{"formula": "Ca2MnPt3", "sg": "R-3m", "case": "(0001) surface, ending in half a plane of Mn over Ca", "xc": "DFT (r2SCAN)", "mean of the two principal surface stresses (tension positive) [N/m]": 2.1}
{"formula": "Sc6VO12", "sg": "No. 148", "case": "(21-34) surface plane, terminated by ScO3 over Sc4VO6", "xc": "DFT (r2SCAN)", "mean of the two principal surface stresses (tension positive) [N/m]": 1.2}
{"formula": "LaPdAs2", "sg": "Cmcm", "case": "(010) surface, ending in As over La", "xc": "DFT (r2SCAN)", "mean of the two principal surface stresses (tension positive) [N/m]": 3.2}
{"formula": "Ca2Pd2Sb", "sg": "C2/c", "case": "(110) surface, ending in half a plane of Ca over Pd", "xc": "DFT (r2SCAN)", "mean of the two principal surface stresses (tension positive) [N/m]": 0.8}
{"formula": "TaCoP", "sg": "No. 62", "case": "(001) surface plane, terminated by Co over P", "xc": "DFT (r2SCAN)", "mean of the two principal surface stresses (tension positive) [N/m]": 2.8}
{"formula": "Heusler Ru2TiSi", "case": "(100) surface plane, terminated by a half-occupied layer of Ru over TiSi", "xc": "DFT (r2SCAN)", "mean of the two principal surface stresses (tension positive) [N/m]": 3.6}
{"formula": "ScRhGe", "sg": "No. 189", "case": "(10-10) surface plane, terminated by Sc over Ge", "xc": "DFT (r2SCAN)", "mean of the two principal surface stresses (tension positive) [N/m]": 3.0}
{"formula": "BaVO2(SeO3)F", "sg": "No. 61", "case": "(010) surface plane, terminated by F over Ba", "xc": "DFT (r2SCAN)", "mean of the two principal surface stresses (tension positive) [N/m]": -0.2}
{"formula": "LaRhSi2", "sg": "Cmcm", "case": "(001) surface, ending in LaRhSi2 over LaRhSi2", "xc": "DFT (r2SCAN)", "mean of the two principal surface stresses (tension positive) [N/m]": 2.0}
{"formula": "CsCl-type NiSi", "case": "(100) surface plane, terminated by a half-occupied layer of Ni over Si", "xc": "DFT (r2SCAN)", "mean of the two principal surface stresses (tension positive) [N/m]": -1.8}
{"formula": "Sr2As", "sg": "No. 139", "case": "(001) surface plane, terminated by Sr over As", "xc": "r2SCAN+rVV10", "mean of the two principal surface stresses (tension positive) [N/m]": 1.1}
{"formula": "CuVO4", "sg": "No. 74", "case": "(001) surface plane, terminated by 2 O over V", "xc": "r2SCAN+rVV10", "mean of the two principal surface stresses (tension positive) [N/m]": 0.1}
{"formula": "La5YP6", "sg": "C2/m", "case": "(010) surface, ending in La2P2 over LaYP2", "xc": "r2SCAN+rVV10", "mean of the two principal surface stresses (tension positive) [N/m]": 0.9}
{"formula": "KTi2H2F11", "sg": "No. 2", "case": "(001) surface plane, terminated by F over K", "xc": "DFT (r2SCAN)", "mean of the two principal surface stresses (tension positive) [N/m]": 0.1}
{"formula": "Mg2Si", "sg": "Fm-3m", "case": "(110) surface, ending in half a plane of Mg2Si over Mg2Si", "xc": "DFT (r2SCAN)", "mean of the two principal surface stresses (tension positive) [N/m]": 0.4}
{"formula": "ScAsO4", "sg": "No. 63", "case": "(001) surface plane, terminated by a half-occupied layer of Sc over O", "xc": "DFT (r2SCAN)", "mean of the two principal surface stresses (tension positive) [N/m]": -0.7}